DFT results

LiTiRhGe (space group F-43m, cubic) by DFT (PBEsol) (remark: doubtful: two programs disagree under PBEsol) → directional harmonic mean hole mass ⟨1/m_h*⟩⁻¹ 1.054 m₀
CsRb3S2 (space group P-4m2, tetragonal) by DFT-LDA → directional harmonic mean hole mass ⟨1/m_h*⟩⁻¹ 2.171 m₀
CdHg2Se2Te (space group Imm2) by HSE06 hybrid DFT (remark: doubtful: the gap is so narrow that the bands may be inverted) → directional harmonic mean hole mass ⟨1/m_h*⟩⁻¹ 0.079 m₀
Rb2P2SO5 (space group Imm2) by mTASK → directional harmonic mean hole mass ⟨1/m_h*⟩⁻¹ 2.392 m₀
InGa2BAs2P2 (space group Cm, monoclinic) by HSEsol+SOC → directional harmonic mean hole mass ⟨1/m_h*⟩⁻¹ 0.195 m₀, energy of mixing ΔE_mix (reference states: InGa2BAs4 and InGa2BP4, both in space group Cm) -3.621 meV atom⁻¹
KNaCa2Br6 (space group R3, rhombohedral) by r2SCAN meta-GGA → directional harmonic mean hole mass ⟨1/m_h*⟩⁻¹ 1.153 m₀
Sr3Bi2O8 (space group R-3m, rhombohedral) by vdW-DF2 (remark: doubtful) → directional harmonic mean hole mass ⟨1/m_h*⟩⁻¹ 2.745 m₀
ZnScTlSSe3 (space group P1) by WC → directional harmonic mean hole mass ⟨1/m_h*⟩⁻¹ 0.487 m₀
LaTiBiO6 (space group P312, trigonal) by TASK (remark: doubtful) → directional harmonic mean hole mass ⟨1/m_h*⟩⁻¹ 4.633 m₀
MgZnSeTe (space group R3m, rhombohedral) by DFT (PBEsol) → directional harmonic mean hole mass ⟨1/m_h*⟩⁻¹ 0.249 m₀, modulus of rigidity (Hill average) 18.14 GPa, Young's modulus (Voigt–Reuss–Hill average) 48.42 GPa, elastic stiffness c11 81.31 GPa, elastic stiffness c12 37.49 GPa
RbKNaTaSe4 (space group I-4) by r2SCAN meta-GGA → directional harmonic mean hole mass ⟨1/m_h*⟩⁻¹ 1.488 m₀, highest Γ-point phonon frequency of the simulation cell 273.9 cm⁻¹
LuBrI2 (space group P21/m, monoclinic) by DFT (PBEsol) (remark: doubtful) → directional harmonic mean hole mass ⟨1/m_h*⟩⁻¹ 0.520 m₀